Relaxed structures from a DFT study of the aqueous equilibrium [TeO(C2H3O2)(OH)4]⁻ + C2H4O2 ⇌ [TeO(C2H3O2)2(OH)3]⁻ + H2O; ligand, in any protonation state: acetate

They can include metastable forms and fragments. Learned potentials proposed many of the starting structures.

A dissolved species (4 C, 9 H, 8 O and 1 Te atoms, charge -1, singlet), relaxed in B3LYP-D4 in a continuum of water:
22
pbc="F F F"
Te 0.374 0.131 1.556
O 1.243 1.143 -0.112
C 1.728 0.664 -1.231
C 2.169 1.729 -2.198
O 1.816 -0.543 -1.488
H 2.87 2.414 -1.698
H 2.64 1.278 -3.079
H 1.291 2.319 -2.503
O -1.244 -0.102 0.195
C -2.185 -1.017 0.258
C -3.101 -1.012 -0.937
O -2.312 -1.811 1.194
H -3.499 0.001 -1.097
H -3.921 -1.726 -0.794
H -2.519 -1.285 -1.831
O 1.052 -1.547 0.801
O -0.267 1.786 2.067
O -0.477 -0.947 2.956
O 2.076 0.224 2.548
H 1.371 -1.347 -0.128
H -1.218 -1.431 2.504
H 2.112 1.079 3.016

A dissolved species (4 C, 9 H, 8 O and 1 Te atoms, charge -1, singlet), relaxed in B3LYP-D4 in a continuum of water:
22
pbc="F F F"
Te 0.252 0.257 1.559
O 1.172 1.24 -0.097
C 1.787 0.744 -1.142
C 2.231 1.79 -2.128
O 1.991 -0.464 -1.317
H 2.764 1.326 -2.967
H 1.348 2.335 -2.496
H 2.881 2.518 -1.62
O -1.235 -0.165 0.097
C -2.213 -1.034 0.204
C -3.073 -1.116 -1.029
O -2.419 -1.721 1.21
H -3.486 -0.12 -1.251
H -3.885 -1.838 -0.883
H -2.45 -1.414 -1.886
O 1.099 -1.413 0.948
O -0.54 1.881 1.925
O -0.611 -0.808 2.962
O 1.816 0.638 2.696
H 1.488 -1.233 0.042
H -1.353 -1.293 2.512
H 2.436 -0.112 2.659

A dissolved species (4 C, 9 H, 8 O and 1 Te atoms, charge -1, singlet), relaxed in B3LYP-D4 in a continuum of water:
22
pbc="F F F"
Te -0.51 1.74 0.085
O 0.407 0.76 -1.552
C 0.022 -0.333 -2.173
C 0.976 -0.765 -3.253
O -1.012 -0.952 -1.907
H 0.583 -1.64 -3.784
H 1.14 0.067 -3.955
H 1.948 -1.007 -2.794
O 0.195 -0.078 0.992
C -0.218 -0.609 2.117
C 0.339 -1.986 2.362
O -0.992 -0.053 2.903
H 1.431 -1.977 2.233
H -0.079 -2.672 1.607
H 0.073 -2.335 3.367
O 1.346 2.316 0.479
O -0.89 3.253 -0.885
O -2.177 0.733 -0.219
O -1.196 2.366 1.808
H 1.799 1.624 0.993
H -1.243 1.568 2.402
H -1.943 -0.022 -0.826

A dissolved species (4 C, 9 H, 8 O and 1 Te atoms, charge -1, singlet), relaxed in B3LYP-D4 in a continuum of water:
22
pbc="F F F"
Te -1.262 -0.973 0.846
O 0.574 -0.756 -0.272
C 1.533 -1.632 -0.407
C 2.708 -1.118 -1.196
O 1.504 -2.775 0.068
H 2.362 -0.708 -2.156
H 3.179 -0.295 -0.634
H 3.439 -1.919 -1.363
O -1.416 0.985 0.071
C -0.71 2.048 0.393
C -1.036 3.251 -0.448
O 0.14 2.065 1.286
H -0.731 3.049 -1.487
H -2.123 3.423 -0.449
H -0.508 4.135 -0.07
O -0.855 -2.838 1.233
O -2.887 -0.902 1.705
O -1.964 -1.503 -0.936
O -0.132 -0.365 2.344
H -2.006 -0.723 -1.519
H 0.133 0.57 2.129
H 0.057 -3.019 0.864

A dissolved species with 12 outer waters (4 C, 33 H, 20 O and 1 Te atoms, charge -1, singlet), relaxed in B3LYP-D4 in a continuum of water:
58
pbc="F F F"
Te -1.21 -0.178 -0.527
O -0.08 -1.162 -1.987
C -0.408 -2.194 -2.726
C 0.714 -2.682 -3.596
O -1.529 -2.715 -2.714
H 0.392 -3.545 -4.189
H 1.039 -1.863 -4.255
H 1.571 -2.95 -2.96
O -0.879 -2.066 0.396
C -1.498 -2.555 1.437
C -1.04 -3.935 1.817
O -2.363 -1.94 2.078
H -0.016 -3.859 2.218
H -1.003 -4.58 0.928
H -1.702 -4.36 2.58
O 0.554 0.108 0.29
O -1.295 1.387 -1.513
O -2.863 -0.991 -1.211
O -2.198 0.48 1.028
H 0.813 1.084 0.292
H -2.415 -0.316 1.587
H -2.586 -1.743 -1.802
O 0.913 -0.188 3.081
H 0.686 -0.232 2.129
H 0.119 -0.508 3.567
O 2.924 -0.431 -1.253
H 2.058 -0.408 -0.799
H 3.387 0.369 -0.911
O 2.441 0.619 -3.824
H 2.566 0.222 -2.933
H 1.492 0.871 -3.861
O 0.807 2.552 3.192
H -0.126 2.74 2.916
H 0.856 1.563 3.242
O 3.997 1.969 -0.304
H 4.277 2.531 -1.042
H 3.111 2.315 -0.038
O -0.807 3.761 -0.417
H -0.975 4.462 -1.063
H -1.043 2.898 -0.861
O -1.696 3.002 2.136
H -1.449 3.454 1.302
H -1.907 2.093 1.833
O 1.467 2.588 0.522
H 1.348 2.669 1.501
H 0.777 3.174 0.132
O -2.238 -4.918 -4.282
H -2.457 -4.565 -5.158
H -1.969 -4.131 -3.76
O -0.263 1.34 -4.006
H -0.36 2.25 -4.322
H -0.648 1.345 -3.09
O -1.34 -0.991 4.528
H -1.827 -1.441 3.809
H -1.159 -1.685 5.18
O 1.476 3.754 5.569
H 2.317 4.206 5.404
H 1.249 3.325 4.707
